AgPt (P3̄m1), using the AuAg cell parameters by r²SCAN -> electronic density of states near the Fermi level (within about 0.2 eV) 0.743 states/eV per atom, ⟨vF⟩ 4.916 10⁵ m/s, directionally averaged bare plasma frequency 6.126 eV, free-carrier plasma energy in the ab plane 6.671 eV, intraband plasma energy for polarisation parallel to the c axis 4.858 eV, orientation-averaged ρλ product 9.040 10⁻¹⁶ Ω m²
Ni₄SbZn (C2/m) by PBEsol -> heat of formation -0.12 eV atom⁻¹
rock-salt hafnium(IV) carbide by PET-OMAD-S (machine-learned potential) -> GH 160.0 GPa, E_VRH 388.8 GPa, C11 513.5 GPa, C12 84.03 GPa, C44 131.2 GPa, highest Γ-point phonon frequency of the simulation cell 562.1 1/cm [expt.: shear modulus = 179 GPa (ceramic, 298 K, self-bonded sintered compact), Young's modulus = 424.4 GPa (298 K, density 11.94 g/cm3), C11 = 500 GPa (B1 NaCl, 298 K), C12 = 114 GPa (B1 NaCl, 298 K), C44 = 180 GPa (B1 NaCl, 298 K)]
MoSi₂Ta₂Zr (Fmm2) by HSE06 -> heat of formation -0.59 eV atom⁻¹
CuSi₃Sr (I4mm) by rSCAN -> heat of formation -0.26 eV atom⁻¹
AsO₆PbPt (P312) by r2SCAN+rVV10 -> heat of formation -1.09 eV atom⁻¹
Ba₂NiO₆Sb (Fm3̄m) by PET-OMAD-S (machine-learned potential) -> GH 82.06 GPa, E_VRH 206.7 GPa, C11 231.9 GPa, C12 98.96 GPa, C44 94.50 GPa, Poisson's ratio (Hill) 0.260
CaGePtSi₂ (I4mm) by HSE06 -> volume per atom 18.3 A^3/atom
KOTl (R3̄m) by MACE-MPA-0+D3(BJ) (machine-learned potential) -> heat of formation -0.92 eV atom⁻¹
CHfTeZr (P6₃mc) by PET-MAD-S 1.6 (machine-learned potential) -> GH 97.70 GPa, E_VRH 236.4 GPa, C11 253.3 GPa, C12 64.85 GPa, C13 78.53 GPa, C33 273.0 GPa
C₃TaTiW (P6̄) by PET-OMat-S (machine-learned potential) -> GH 138.9 GPa, E_VRH 356.9 GPa, C11 469.1 GPa, C12 170.1 GPa, C13 140.3 GPa, C33 674.3 GPa
Sc3In3Al2N8 (P2/m) by r²SCAN -> volume per atom 11.1 A^3/atom